Computed values

- non-crystalline InGaZnO4 formed by cooling at 270 kelvin per picosecond, Ga atom (with a share of the trapped electrons; neighbours O at 1.87, 1.91 and 1.91 Å; nearest metal In at 2.88 Å; 1.59 Å from the defect) at an O vacancy (charge 0; the missing O was bonded to 2 In, 1 Ga and 1 Zn; nearest metals Ga at 1.6 Å, In at 1.9 Å, Zn at 2.0 Å, In at 2.3 Å and In at 3.6 Å): HSE06 on r2SCAN geometries (remark: such values missed their lab check; a learned potential made the glass) ⁷¹Ga quadrupole coupling C_Q (eQV_zz/h) 14.5 MHz, EFG asymmetry parameter η 0.58